DFT results

We ran r²SCAN-L on Pd substituting for W (12-fold site) in W (space group Pm-3n) (1 in 32) and found that its electronic DOS in a window of about ±0.4 eV centered on the Fermi energy is 0.477 states/eV per atom. When Ru$_{2}$IrCo$_{2}$ (space group Cm) is calculated with HSE, the electronic DOS in a window of about ±0.4 eV centered on the Fermi energy is 0.550 states/eV per atom, the spin polarization near the Fermi level is -10.55 % and the maximum local spin moment is 2.217 μB. When Ti$_{4}$C$_{2}$PSe (space group P$\bar{6}$m2) is calculated with r²SCAN+SOC, the electronic DOS in a window of about ±0.4 eV centered on the Fermi energy is 0.410 states/eV per atom. When zirconium incorporated on the scandium sublattice (next to 8 Al) in Sc$_{4}$AgAl$_{3}$ (space group Pmmm) (1 of 16 replaced) is calculated with GGA-PBEsol, the electronic DOS in a window of about ±0.4 eV centered on the Fermi energy is 0.718 states/eV per atom. We ran HSE on Ta substituting for V in VIr6Rh (space group P4/mmm) (1 in 4) and found that its electronic DOS in a window of about ±0.4 eV centered on the Fermi energy is 0.674 states/eV per atom. When PtCuAl$_{6}$ (space group Pmmm) is calculated with r²SCAN, the electronic DOS in a window of about ±0.4 eV centered on the Fermi energy is 0.305 states/eV per atom. We ran HSE on a neutral native tin interstitial in Sc$_{3}$SnN$_{2}$ (space group P6$_{3}$/mmc) (36-site supercell) and found that its electronic DOS in a window of about ±0.4 eV centered on the Fermi energy is 0.221 states/eV per atom. When a neutral aluminum antisite on the silver site (site 3 of 4) in Ag$_{8}$Al$_{3}$ (space group C2/m) (33-site supercell) is calculated with DFT-LDA, the electronic DOS in a window of about ±0.4 eV centered on the Fermi energy is 0.264 states/eV per atom.